Simulation summary

Formula, Case, Theory, Result
pristine (1̄11) facet of m-HfO₂, "recoil ejection of O from the surface, O atom 1.94 Å below the topmost atom, with 4 O-Hf bonds to the surface, 13.7 eV recoil along the outward surface normal, 1.31 nm² cell, 0 K, single trajectory", r2SCAN molecular dynamics, normal component of the O kinetic energy after 4.26 fs 12.37 eV; normal component of the O kinetic energy after 8.87 fs 10.03 eV; normal component of the O kinetic energy after 13.15 fs 7.82 eV; normal component of the O kinetic energy after 19.19 fs 5.38 eV; normal component of the O kinetic energy after 26.17 fs 4.22 eV; normal component of the O kinetic energy after 32.69 fs 3.27 eV
"rearranged form of fluorinated wurtzite ZnO(10-10), with F", "recoil ejection of O from the surface, O atom 1.73 Å below the topmost atom, with 3 O-Zn bonds to the surface, 7.284 eV recoil along the outward surface normal, 1.34 nm² cell, 0 K, single trajectory", r2SCAN molecular dynamics, normal component of the O kinetic energy after 91 fs 0.34 eV